Computed values

At the DFT-LDA level, RuCu3Ga5 intermetallic (space group I-4m2, #119) (at 20 GPa) (remark: doubtful) shows a density of states N(E) averaged over approximately EF ± 0.2 eV of 0.376 states/eV per atom.
At the rev-vdW-DF2 level, PbSiC2 (space group R3m) (on the lattice of GeSiC2) shows a density of states N(E) averaged over approximately EF ± 0.2 eV of 0.333 states/eV per atom.